aluminum in place of an tantalum atom in amorphous Ta₃₆Si₁₄N₅₀ (sample mean, one value per site) was studied in DFT (r2SCAN) (remark: not checked against measurements; a learned potential made the glass; only 1 site gave a value), where its substitution energy relative to bulk Al and bulk Ta equals -0.21 eV.
A vacancy in diamond cubic Si (Fd3̄m) (N↑ − N↓ equivalent to 0 μB at q = 0 and 1 μB at q = -1) was studied in DFT (r2SCAN) (remark: the spin is unsure; the carrier changes its orbital on the way; such barriers missed their lab check, and real ones can be far lower), where its nonradiative electron capture barrier in the Marcus approximation, charge state 0 before capture equals 0.02 eV and its Marcus activation energy for hole capture by the defect in charge state -1 equals 0.37 eV.
C-doped SiGe (F-43m, 6.25% of Ge sites substituted, 1.5×10²¹ cm⁻³) (ordered alloy, periodically repeated neutral dopants, lattice constants fixed at the undoped r2SCAN values, no SOC) was studied in TASK on r2SCAN geometries (remark: not checked against measurements), where its valence-band shift ΔEv relative to the undoped crystal, aligned at the host cores equals -0.040 eV, its unfolded spectral weight of the valence band maximum equals 92 %, its percentage contribution of carbon to the valence band maximum (VBM) equals 2.4 %, its change in CBM energy due to doping, with the host atom cores as reference equals -0.068 eV, its unfolded spectral weight of the conduction band minimum equals 91 % and its fraction of the conduction band edge state on carbon equals 1.9 %.
Within LAK on r2SCAN geometries, an O atom (neighbours Ga at 1.82 Å (which has 4 O), Zn at 1.92 Å (4 O), Zn at 1.94 Å (3 O); 3.19 Å from the defect) at interstitial H (charge -1; as H on metal; nearest metals Zn at 1.6 Å, In at 2.1 Å, Zn at 2.6 Å, Zn at 2.7 Å and Zn at 3.1 Å) in amorphous In-Ga-Zn oxide (In:Ga:Zn = 3:1:2) (remark: such values missed their lab check; a learned potential made the glass; usually not the lowest form at this charge) is found to have an oxygen-17 quadrupolar coupling C_Q of 3.69 MHz and an EFG tensor asymmetry of 0.81.
Within CCSD(T) with measured sublimation enthalpies, the reaction RhCp(CO)2(g) + 1/2 chd(g) → Rh(s) + 1/2 C6H6(g) + CpH(g) + 2 CO(g) (chd: 1,3-cyclohexadiene) is found to have a ΔHr at 298 K of 0.62 eV.
Within rev-vdW-DF2 on r2SCAN+rVV10 geometries, one CO2 molecule in OSG network (SiCOH) of composition Si₃₀C₁₀O₅₅H₃₀ with a third as many CH3 groups as silicon atoms (most stable site in a single supercell, center 2.47 Å from the nearest unperturbed host atom, shortest guest–host distance d(C–H) = 2.62 Å) (remark: not checked against measurements; the glass is a bond-switching model) is found to have a dissolution energy (referenced to the free gas, negative if favorable) of -0.32 eV.
Within rev-vdW-DF2, the decomposition CH₃CCH* → CH₃CC* + H* over Ni-terminated δ-Ni₂Si(100), indexed with b < a < c is found to have a transition-state C–H bond length for the bond being broken of 1.88 angstrom, a TS imaginary mode frequency with a frozen slab (absolute value) of 546 cm-1, a q_Bader(ads) at the TS of -1.02 e and a zero-point energy correction to the forward activation energy of -0.16 eV.
Within DFT (r2SCAN), Hf₀.₅Zr₀.₅O₂ (Pca2₁) doped with Ti at 12.5% of the cation sublattice ((111) film, 0% biaxial strain, one Hf₁₄Zr₁₄Ti₄O₆₄ SQS) (remark: not checked against measurements) is found to have an a-axis lattice constant of 5.272 angstrom, a b of 5.001 angstrom and a cell parameter c of 5.053 angstrom.
the dissociation step [Co(OH)₂(H₂O)₄]⁺ = [Co(OH)₃(H₂O)₃] + H⁺ (aqueous) was studied in r2SCAN-D4/SMD//B3LYP-D4 with 12 explicit outer waters (remark: the same calculation in ωB97M-V/SMD missed its lab check; the method's mean absolute error on like measurements is 2.6 log units), where its pK_a at 25 °C equals 4.0.
an As vacancy near the interface of Al₂O₃ on cation-terminated In₀.₅Ga₀.₅As(001) (Al₂O₃ on the lower cation-terminated (001) side of In₀.₅Ga₀.₅As, interface 2, site 1.9 Å into the In₀.₅Ga₀.₅As with a coordination shell of 2 Ga and 2 In) was studied in DFT (r2SCAN) (remark: one site in one model; includes a wider rearrangement of the stack; the same calculation in HSE06 missed its lab check), where its U_eff = E(q+1) + E(q−1) − 2E(q) at q = 0 equals -0.11 eV and its U_eff = E(q+1) + E(q−1) − 2E(q) at q = -1 equals 0.92 eV.
the gas-phase reaction CoCp2 + Si(OH)4 → Co(OSi(OH)3)Cp + CpH (second reactant: a molecular model of a silanol, in a model with no Si-H; surface modeled: silica) was studied in PW6B95-D3(BJ)//ωB97X-D3(BJ) (remark: not checked against measurements; part of the path wasn't followed, so the barrier may be higher), where its Δ‡H at 298 K (doublet PES, referenced to separated reactants) equals 90.6 kJ mol⁻¹.
the gas-phase protolysis Si(CH3)3(N(CH3)2) + HCl → SiCl(CH3)3 + HN(CH3)2 was studied in ωB97X-D3(BJ), where its entropy of reaction at 298 K and 1 bar equals 15.4 J/(mol K) and its ΔZPE of reaction equals 12.9 kJ mol⁻¹.
the gas-phase reaction Ru(MeCp)(dmpd) → Ru(dmpd) + MeCp (dmpd: 2,4-dimethylpentadienyl) was studied in a collision-limit estimate on r2SCAN-D4//PBE0-D3(BJ) (remark: not checked against measurements), where its upper limit of log10 k∞ (k∞ in s⁻¹) at 200 °C equals -33.4, its upper limit of log10 k∞ (k∞ in s⁻¹) at 300 °C equals -23.8 and its upper limit of log10 k∞ (k∞ in s⁻¹) at 400 °C equals -17.1.
the reaction SeO₂F(g) + e⁻ → SeO₂⁺(g) + F(g) + 2e⁻ was studied in PBE0-D3(BJ)//ωB97X-D3(BJ) (remark: not checked against measurements), where its thermochemical threshold Eth(0 K) equals 13.44 eV.
Within a collision-limit estimate on ωB97M-V//PBE0-D3(BJ), the gas-phase reaction [ZnH(OEt)]2 → 2 ZnH(OEt) (remark: not checked against measurements) is found to have an upper limit of log10 k∞ (k∞ in s⁻¹) at 200 °C of 0.9, an upper limit of log10 k∞ (k∞ in s⁻¹) at 300 °C of 4.0 and an upper limit of log10 k∞ (k∞ in s⁻¹) at 400 °C of 6.2.
(001)-oriented polar orthorhombic Hf₀.₅Zr₀.₅O₂ (space group Pca2_1) between short-circuited titanium-terminated TiN(111) electrodes (8 cation planes thick, ordered alloy, at +2% biaxial strain, rock-salt TiN strained to fit the film, abrupt single-domain model, polarization counted from cubic fluorite, at the interface that the polarization points toward) was studied in r2SCAN+rVV10 (remark: not checked against measurements; the film reconstructed here), where its number of contacts per unit area between film Hf and electrode Ti atoms equals 13.3 per nm², its minimum Hf(film)–Ti(electrode) interatomic distance d_min equals 2.91 angstrom and its average length of interfacial contacts between Hf atoms of the film and Ti atoms of the electrode equals 3.42 angstrom.